Q: What does DFT-r2SCAN give for monoclinic AuGeAs [#5]?
A: The rms displacement along one axis at 298 K (Au) is 0.083 Å, the rms displacement along one axis at 298 K (Ge) is 0.084 Å and the rms displacement along one axis at 298 K (As) is 0.082 Å.